PBEsol0 gives orthorhombic B2NP (space group Cmm2, #35) (4 GPa) a theoretical lowest direct bandgap of 2.235 eV.

PBEsol gives rhombohedral Mn2Sr3O8 (space group R-3m, #166) a cell volume per atom of 13.5 Å³/atom.

r2SCAN+D3(BJ)-ATM+SOC gives trigonal AlB5N6 (space group P3m1, #156) a heat of formation of -0.94 eV per atom.

r2SCAN+D3(BJ) predicts that monoclinic SnCl4 (tin tetrachloride) (space group P2/c, #13) has a min. Cl–1NN distance of 2.322 Å and a largest Cl–ligand distance in the first coordination shell of 2.596 Å.